First-principles data

With PBEsol on HSE06 geometries, we obtain for the Fe_{In} defect in bixbyite In2O3 (charge +1, spin 2, on the In site with 6 O at a mean 2.19 Å, about C2 symmetry, nucleus: In with 6 O at 2.16 to 2.32 Å, 3.81 Å from the atom with the most spin, mean of 2 alike) a CQ(¹¹⁵In) of 178 MHz and a spin density integrated over the atom's Voronoi cell of 0.003 electrons.